formula, system, method, remark, log10 of the desorption rate constant in s⁻¹ at 200 °C, log10 of the desorption rate constant in s⁻¹ at 300 °C, log10 of the desorption rate constant in s⁻¹ at 400 °C
MoCl5 adsorbed on Si-terminated hexagonal MoSi2(10-11), -, detailed balance with unit sticking on RPBE//rev-vdW-DF2, the same calculation in rev-vdW-DF2 missed its lab check on binding energies; the surface itself rearranges, 7.7, 9.6, 10.9
Hacac adsorbed on Si-terminated MnP-type RhSi(011) (axes b < a < c), Hacac: acetylacetone (enol), detailed balance with unit sticking on rev-vdW-DF2, this method missed its lab check on binding energies, 4.1, 6.5, 8.2
CH3CCH/CoSi2(110) with mixed Co/Si termination, -, detailed balance with unit sticking on r²SCAN+rVV10//rev-vdW-DF2, the same calculation in rev-vdW-DF2 missed its lab check on binding energies, -11.9, -6.7, -3.1
ZnCl2/Ir(111), -, detailed balance with unit sticking on optB88-vdW//rev-vdW-DF2, the same calculation in rev-vdW-DF2 missed its lab check on binding energies, -2.3, 0.8, 2.9
CH2CCH2 adspecies on the Si termination of NiSi2(111), -, detailed balance with unit sticking on RPBE//rev-vdW-DF2, the same calculation in rev-vdW-DF2 missed its lab check on binding energies, 6.5, 8.6, 10.0
WO2Cl/W(110), -, detailed balance with unit sticking on RPBE//rev-vdW-DF2, the same calculation in rev-vdW-DF2 missed its lab check on binding energies, -22.5, -15.4, -10.4
CH(CH2CH3)CH2CH2CH2CH2CH2 ring adsorbed on Mo(110), -, detailed balance with unit sticking on optB88-vdW//rev-vdW-DF2, the same calculation in rev-vdW-DF2 missed its lab check on binding energies, 6.4, 8.2, 9.3
SiBr4 adsorbed on Si-terminated ZrSi2(021) (axes c < a < b), -, detailed balance with unit sticking on r²SCAN+rVV10//rev-vdW-DF2, the same calculation in rev-vdW-DF2 missed its lab check on binding energies, 11.9, 12.6, 13.1
cyclo-C(CHCH3)CHCHCHCH_ads at the Al/Ni-terminated NiAl(110) surface, -, detailed balance with unit sticking on r²SCAN+rVV10//rev-vdW-DF2, the same calculation in rev-vdW-DF2 missed its lab check on binding energies, 1.7, 4.6, 6.7
HiPr-amd adsorbed on Cu(111), "HiPr-amd: N,N'-diisopropylacetamidine", detailed balance with unit sticking on rev-vdW-DF2, this method missed its lab check on binding energies, 7.7, 9.5, 10.8
"SiF2–TiSi2(131) adsorption system (Strukturbericht C54 substrate, Si/Ti termination, Miller indices in the a < b < c setting)", -, detailed balance with unit sticking on rev-vdW-DF2, this method missed its lab check on binding energies, -8.6, -4.1, -1.0
MoCl4 adsorbed on the Mo/N-terminated (001) surface of β-Mo2N, -, detailed balance with unit sticking on optB88-vdW//rev-vdW-DF2, the same calculation in rev-vdW-DF2 missed its lab check on binding energies, -44.2, -33.3, -25.6
Ru(C6H6)(tmm) adsorbed on Ru(0001), tmm: trimethylenemethane, detailed balance with unit sticking on rev-vdW-DF2, this method missed its lab check on binding energies, -1.8, 1.4, 3.5
CH3CN adsorbed on Ni/Si-terminated NiSi(111), -, detailed balance with unit sticking on r²SCAN+rVV10//rev-vdW-DF2, the same calculation in rev-vdW-DF2 missed its lab check on binding energies, -4.2, -0.4, 2.3
Hacac adsorbed on Al/Co-terminated CoAl(110), Hacac: acetylacetone (enol), detailed balance with unit sticking on rev-vdW-DF2, this method missed its lab check on binding energies, 3.8, 6.6, 8.5
adsorbed N2 on ε-TaN(10-11) (N termination), -, detailed balance with unit sticking on optB88-vdW//rev-vdW-DF2, the same calculation in rev-vdW-DF2 missed its lab check on binding energies, -1.9, 1.3, 3.6
C6H6/Rh(111), -, detailed balance with unit sticking on RPBE//rev-vdW-DF2, "the same calculation in rev-vdW-DF2 missed its lab check on binding energies; some starts fell apart, so it may be short-lived", 11.2, 12.2, 13.0
"surface-bound CH3C(O)CHCCH2 on PtSi (011) in the b < a < c axis setting, Si-terminated", -, detailed balance with unit sticking on RPBE//rev-vdW-DF2, the same calculation in rev-vdW-DF2 missed its lab check on binding energies, -3.2, 0.8, 3.6
PH3/Co(0001), -, detailed balance with unit sticking on r²SCAN+rVV10//rev-vdW-DF2, "the same calculation in rev-vdW-DF2 missed its lab check on binding energies; some starts fell apart, so it may be short-lived", 1.1, 3.5, 5.2
Al(C2H5)2(CH3) adsorbed on Al-terminated Al3Ti(110), -, detailed balance with unit sticking on r²SCAN+rVV10//rev-vdW-DF2, "the same calculation in rev-vdW-DF2 missed its lab check on binding energies; some starts fell apart, so it may be short-lived", 6.1, 8.3, 9.8
HCl/IrAl(110) with mixed Al/Ir termination, -, detailed balance with unit sticking on optB88-vdW//rev-vdW-DF2, the same calculation in rev-vdW-DF2 missed its lab check on binding energies, 11.1, 11.5, 11.8
MoO2Cl adspecies on the Si termination of Mo5Si3(110), -, detailed balance with unit sticking on optB88-vdW//rev-vdW-DF2, the same calculation in rev-vdW-DF2 missed its lab check on binding energies, -22.6, -15.3, -10.2
Si2Cl6 adsorbed on Si-terminated TiSi(210) (axes b < c < a), -, detailed balance with unit sticking on r²SCAN+rVV10//rev-vdW-DF2, the same calculation in rev-vdW-DF2 missed its lab check on binding energies, 7.5, 9.1, 10.2
(CH3)2NNH2/TiN(100) with mixed N/Ti termination, -, detailed balance with unit sticking on optB88-vdW//rev-vdW-DF2, the same calculation in rev-vdW-DF2 missed its lab check on binding energies, 5.3, 7.4, 8.9
SiH2I2 adspecies on the Si termination of Mo3Si(110), -, detailed balance with unit sticking on optB88-vdW//rev-vdW-DF2, "the same calculation in rev-vdW-DF2 missed its lab check on binding energies; some starts fell apart, so it may be short-lived", -0.8, 2.4, 4.5
NbF4 adspecies on the Si termination of NbSi2(10-12), -, detailed balance with unit sticking on r²SCAN+rVV10//rev-vdW-DF2, "the same calculation in rev-vdW-DF2 missed its lab check on binding energies; some starts fell apart, so it may be short-lived", -5.9, -1.9, 0.9
CH3OH/Al3Sc(111) with mixed Al/Sc termination, -, detailed balance with unit sticking on rev-vdW-DF2, this method missed its lab check on binding energies, 6.8, 8.2, 9.2
cyclo[CH(SiH3)CHCHCHCH] adsorbed on Sc/Si-terminated ScSi(010) (axes c < a < b), -, detailed balance with unit sticking on rev-vdW-DF2, this method missed its lab check on binding energies; the program warned about an electronic state, -5.1, -1.0, 1.8
AlHI2 on Al-terminated γ-TiAl(110), -, detailed balance with unit sticking on rev-vdW-DF2, this method missed its lab check on binding energies, -5.9, -1.9, 0.9
CH3CCH adsorbed on Al-terminated Al3Ta(110), -, detailed balance with unit sticking on rev-vdW-DF2, this method missed its lab check on binding energies, 0.0, 3.0, 5.1
CH2CNH adsorbed on Al-terminated RuAl(100), -, detailed balance with unit sticking on rev-vdW-DF2, this method missed its lab check on binding energies, -6.9, -2.5, 0.6
CO2 adsorbed on Ni-terminated δ-Ni2Si(100) (axes b < a < c), -, detailed balance with unit sticking on optB88-vdW//rev-vdW-DF2, the same calculation in rev-vdW-DF2 missed its lab check on binding energies, 12.1, 12.7, 13.1